Calculations on an O atom (neighbours Zn at 1.94 Å (which has 4 O), Zn at 2.08 Å (5 O), In at 2.12 Å (6 O)) in amorphous In-Ga-Zn oxide (In:Ga:Zn = 5:1:6) (defect-free, quenched sample 7, 1 eV broadening, energy scale calibrated to ZnO's measured peak) with r²SCAN with a full core hole (remark: not checked against measurements; a learned potential made the glass) yield an O K-edge XAS peak cross-section (1st of 4 peaks) of 1.21 Mb, an oxygen K-edge photoabsorption cross section at peak 2 of 4 of 0.68 Mb, an O K-edge XANES intensity at the top of peak 3 of 4 (as a cross section) of 0.62 Mb and a σ_peak (O K-edge, peak 4 of 4) of 0.40 Mb. Calculations on an O atom (neighbours Ga at 1.82 Å (which has 4 O), Ga at 1.87 Å (5 O), Ga at 1.92 Å (4 O)) in amorphous oxide of Ga and Zn in the atomic ratio 2:1 (no defects, quench #3, broadening = 1 eV, energy calibrated to expt. ZnO peak) with r²SCAN with a full core hole (remark: not checked against measurements; a learned potential made the glass) yield an O K-edge XAS peak cross-section (1st of 2 peaks) of 1.05 Mb and an oxygen K-edge photoabsorption cross section at peak 2 of 2 of 1.27 Mb. Calculations on an O atom (neighbours Ga at 1.91 Å (which has 4 O), Zn at 1.97 Å (4 O), Zn at 2.03 Å (4 O), Zn at 2.03 Å (4 O)) in amorphous oxide of Ga and Zn in the atomic ratio 1:5 (no defects, quench #1, broadening = 1 eV, energy calibrated to expt. ZnO peak) with LAK with a full core hole on r²SCAN geometries (remark: not checked against measurements; a learned potential made the glass) yield an O K-edge XAS peak cross-section (1st of 3 peaks) of 1.36 Mb, an oxygen K-edge photoabsorption cross section at peak 2 of 3 of 1.21 Mb and an O K-edge XANES intensity at the top of peak 3 of 3 (as a cross section) of 0.34 Mb. With r²SCAN with a full core hole, we obtain for an O atom (neighbours In at 2.05 Å (which has 4 O), Ga at 2.16 Å (5 O), In at 2.19 Å (5 O), In at 2.53 Å (6 O)) in amorphous oxide of In and Ga in the atomic ratio 2:1 (no defects, quench #6, broadening = 1 eV, energy calibrated to expt. ZnO peak) (remark: not checked against measurements; a learned potential made the glass) an O K-edge XAS peak cross-section (1st of 3 peaks) of 1.05 Mb, an oxygen K-edge photoabsorption cross section at peak 2 of 3 of 0.77 Mb and an O K-edge XANES intensity at the top of peak 3 of 3 (as a cross section) of 0.59 Mb. Calculations on an O atom (neighbours Ga at 1.82 Å (which has 4 O), Zn at 1.99 Å (4 O), Zn at 2.04 Å (5 O), Zn at 2.23 Å (5 O)) in amorphous oxide with a metal composition of In:Ga:Zn = 2:1:3 (no defects, quench #5, broadening = 1 eV, energy calibrated to expt. ZnO peak) with r²SCAN with a full core hole (remark: not checked against measurements; a learned potential made the glass) yield an O K-edge XAS peak cross-section (1st of 3 peaks) of 1.42 Mb, an oxygen K-edge photoabsorption cross section at peak 2 of 3 of 0.88 Mb and an O K-edge XANES intensity at the top of peak 3 of 3 (as a cross section) of 0.42 Mb. Calculations on an O atom (neighbours Ga at 1.86 Å (which has 4 O), Ga at 1.89 Å (4 O), Ga at 1.89 Å (4 O)) in amorphous oxide of Ga and Zn in the atomic ratio 1:1 (no defects, quench #6, broadening = 1 eV, energy calibrated to expt. ZnO peak) with r²SCAN with half a core hole (remark: not checked against measurements; a learned potential made the glass) yield an O K-edge XAS peak cross-section (1st of 2 peaks) of 1.03 Mb and an oxygen K-edge photoabsorption cross section at peak 2 of 2 of 1.33 Mb. With LAK with a full core hole on r²SCAN geometries, we obtain for an O atom (neighbours Ga at 1.84 Å (which has 4 O), Ga at 1.84 Å (4 O), Zn at 1.96 Å (4 O)) in amorphous oxide of Ga and Zn in the atomic ratio 1:2 (no defects, quench #1, broadening = 1 eV, energy calibrated to expt. ZnO peak) (remark: not checked against measurements; a learned potential made the glass) an O K-edge XAS cross section at the maximum of the sole peak of 1.19 Mb. With r²SCAN with half a core hole, we obtain for an O atom (neighbours Zn at 1.89 Å (which has 4 O), In at 2.06 Å (6 O), In at 2.11 Å (6 O)) in low-density amorphous structure of InGaZnO4 at 5.53 grams per cubic centimetre (no defects, quench #8, broadening = 1 eV, energy calibrated to expt. ZnO peak) (remark: not checked against measurements; a learned potential made the glass) an O K-edge XAS peak cross-section (1st of 2 peaks) of 1.10 Mb and an oxygen K-edge photoabsorption cross section at peak 2 of 2 of 1.05 Mb.